With DD-PBE0 on HSE06 geometries, we obtain for the oxygen-arsenic pair (OAs–AsGa) in ZB gallium arsenide (charge 0, spin 1/2, about C3v symmetry, nucleus: As with 3 As at 2.49 Å, part of the defect and with the most spin) (remark: this charge is never the stable one; the cell is far too small for this state; the isotropic part lacks core polarization) a ⁷⁵As isotropic hyperfine coupling constant a_iso of 553 MHz and an axial hyperfine interaction parameter b for ⁷⁵As (where A∥ = a + 2b) of 15.3 MHz.